Simulation summary

Formula & System & Theory & Remark & lg(D / cm² s⁻¹) at 100 °C for q = +2 & lg(D / cm² s⁻¹) at 200 °C for q = +2 & lg(D / cm² s⁻¹) at 300 °C for q = +2 & lg(D / cm² s⁻¹) at 400 °C for q = +2 \\
\hline
oxygen vacancy in amorphous InGaZnO₄ & 168-atom supercell, sample 8 & r2SCAN + transition-state theory & a learned potential made the glass; not checked against measurements; corrected for the glass's own relaxation; a lower path may be missing & -18.8 & -15.1 & -12.8 & -11.2 \\